DFT results

When TaSb2 (#12) is calculated with PBEsol, the electronic density of states near the Fermi level (within about 0.2 eV) is 0.139 states/eV per atom, the Hill shear modulus is 79.38 GPa, the polycrystalline Young's modulus (Hill) is 193.2 GPa, the νH is 0.217, the isotropic aggregate VP is 4.550 km s⁻¹ and the polycrystalline shear wave velocity is 2.736 km s⁻¹.

We ran PBE on TiSiC2 (P-4m2) and found that its K0 is 186 GPa.

We ran PBEsol on BaH2 (#225) and found that its K0 is 31 GPa.

When β-cristobalite SiO2 (I-42d) (-2% uniaxial strain along [001]) is calculated with WC, the CBM effective mass is 0.56 m_0. When SiO2 (amorphous) is measured, the electron mass is 0.5 m_e (film, tunnelling effective mass, thermally grown thin oxide, Fowler-Nordheim tunnelling).